First-principles data

compound, symmetry, case, theory, remark, result
GeSiO4, P21/c, "(001) surface, 9.4 Å film", DFT-r2SCAN, -, ionization energy 7.48 eV
Au, Im-3m, "Cr substituting for Au, 3.12% Cr", DFT-PBEsol, -, density of states within about 0.4 eV of the Fermi level 0.322 states/eV per atom; spin polarisation near the Fermi level 10.55 %; net spin moment of the cell 3.983 μB; largest spin moment on one atom 3.648 μB
intermetallic Ce2NiGa10, I4/mmm, -, DFT-r2SCAN, -, density of states within about 0.4 eV of the Fermi level 0.658 states/eV per atom; largest spin moment on one atom 0.959 μB
intermetallic Pt5AgZn6, Cmmm, -, r2SCAN+SOC, -, density of states within about 0.4 eV of the Fermi level 0.223 states/eV per atom
HfTi3In2Al2, I4mm, -, r2SCAN+rVV10+SOC, -, density of states within about 0.4 eV of the Fermi level 0.706 states/eV per atom; energy of mixing from Ti2InAl and Hf2InAl in the P4/mmm structure 4.069 meV/atom
N1 S1 Sb1, P21/c, -, TASK, doubtful, mean electron mass 0.72 m_e
Hf3Co2NiSi3 (hafnium cobalt nickel silicide), P3m1, "(11-20) face, 5.9 Å film", BEEF-vdW, -, density of states within about 0.2 eV of the Fermi level 0.890 states/eV per atom
YScGe2 (yttrium scandium germanide), Pmc21, -, SOGGA, -, density of states within about 0.2 eV of the Fermi level 0.487 states/eV per atom
Li4SrAs2, R-3m, "(11-20) surface, 10.9 Å film", SCAN, -, ionization energy 4.04 eV
Rb2MnHgCl6 (rubidium manganese mercury chloride), R-3, "neutral Cl vacancy, 30-atom cell", r2SCAN+rVV10, not the ground state, net spin moment of the cell 14 μB; largest spin moment on one atom 4.456 μB
CoVS3 (cobalt vanadium sulfide), P21/m, "(100) face, 11.6 Å film", DFT-r2SCAN, -, mean distance to the nearest neighbour 2.223 Å; distance between the film's outermost nuclei 11.25 Å; shortest distance between two atoms 2.120 Å
Hg1 S1 Te3 Zn3(010) surface, Amm2, 21.2 Å film, DFT-HSE06, -, electron affinity 4.74 eV
Ge1 O8 Ti1 Zr2(010) surface, Cmmm, 10.0 Å film, r2SCAN+D3(BJ), -, surface energy 1.34 J/m2
FeNiSb6, C2/m, "neutral Sb vacancy (site 3 of 4), 32-atom cell, from the pure elements", PET-OMAD-S (machine-learned potential), -, defect formation energy 2.47 eV
2H-tantalum diselenide, P63/mmc, "substitutional Ru impurity at the Ta site, 1 in 8", DFT (LDA), doubtful: it includes the strain energy of another functional's geometry, substitution energy 0.57 eV
intermetallic CsKZnSn, P21/m, "neutral interstitial Sn, 32-atom cell", DFT-r2SCAN, -, largest shift of a host atom 1.247 Å